Within r²SCAN with HSE06 band edges, interstitial S in 4H-zinc monosulfide (#186) (optimal growth conditions for forming the defect) is found to have a ΔH_f (E_F = E_VBM + E_g/2) of 2.26 eV.
Al on Si's site in Cu2ZnSiTeS3 (Cm) (in the growth that favours it most) was studied in r²SCAN with HSE06 band edges, where its ΔH_f (E_F = E_VBM + E_g/2) equals 0.09 eV.
Within r²SCAN with HSE06 band edges, Na on the Sb site in Na3O3Sb (#217) (optimal growth conditions for forming the defect) (remark: further charges may be stable) is found to have a ΔH_f (E_F = E_VBM + E_g/2) of 2.79 eV.
Within r²SCAN+rVV10 with HSE06 band edges, Li on Zn's site in Zn3BeTe4 (P-43m) (in the growth that favours it most) is found to have a ΔH_f (E_F = E_VBM + E_g/2) of -0.36 eV.
Within r²SCAN with HSE06 band edges, Y substituting for Hf in monoclinic hafnium(IV) oxide (optimal growth conditions for forming the defect) is found to have a ΔH_f (E_F = E_VBM + E_g/2) of -0.02 eV.
An interstitial Ti atom in rhombohedral diantimony tritelluride (optimal growth conditions for forming the defect) was studied in r²SCAN+rVV10 with HSE06 band edges (remark: further charges may be stable), where its ΔH_f (E_F = E_VBM + E_g/2) equals 2.03 eV.
Within r²SCAN with HSE06 band edges, Co on Hf's site in perovskite SrHfS3 (Pnma) (in the growth that favours it most) is found to have a ΔH_f (E_F = E_VBM + E_g/2) of 1.56 eV.
A H-site vacancy in sodium magnesium nickel hydride Na2Mg2NiH6 (#62) (8d (0.22, 0.48, 0.87), μ_i fixed by the compound's decomposition products) was studied in r²SCAN with HSE06 band edges, where its ΔH_f (E_F = E_VBM + E_g/2) equals 0.78 eV.
Mg substituting for In in AsIn2P (#115) (optimal growth conditions for forming the defect) was studied in r²SCAN+rVV10 with HSE06 band edges, where its ΔH_f (E_F = E_VBM + E_g/2) equals 0.60 eV.
Within r²SCAN with HSE06 band edges, O vacancy in ilmenite-type ZnSnO3 (R-3) (in the growth that favours it most) (remark: further charges may be stable) is found to have a ΔH_f (E_F = E_VBM + E_g/2) of -0.33 eV.
Ti vacancy in PbTi3O7 (P21/m) (site 2e at 0.25 0.25 0.66, in the growth that favours it most) was studied in r²SCAN with HSE06 band edges (remark: further charges may be stable), where its ΔH_f (E_F = E_VBM + E_g/2) equals 1.20 eV.
A Ba-site vacancy in barium lanthanum indium oxide BaLa2In2O7 (#136) (optimal growth conditions for forming the defect) was studied in r²SCAN with HSE06 band edges, where its ΔH_f (E_F = E_VBM + E_g/2) equals 1.06 eV.